DFT results

## Ag2SnTe3(112) surface [Imm2, no. 44]
r2SCAN+rVV10 results
surface energy: 0.4 J/m2

## Ca2Ni7 [R-3m, no. 166]
r²SCAN results
energy of formation: -0.1 eV/atom

## Ta8Os [R-3, no. 148]
r²SCAN results
remark: 66% if the elements aren't told apart
share of the equilibrium shape on its main form of face: 34 %

## MgBe2Te3 [Cmc21, no. 36]
r2SCANh results
computed band gap: 3.3 eV

## LiV2N3 [Cmcm, no. 63]
r²SCAN results
density: 4.12 g/cm³
energy above competing phases: 9 meV/atom
cohesive energy: 5.35 eV/atom
states at Fermi level: 0.39 per eV per atom

## Bi16MnTi15O56 [P-1, no. 2]
r²SCAN results
energy of formation: -2.4 eV/atom

## bcc Nb
r²SCAN results
net moment: 0.0 μB/atom

## PbZrF6 [Cmme, no. 67]
G0W0 with spin-orbit coupling results
computed band gap: 7.6 eV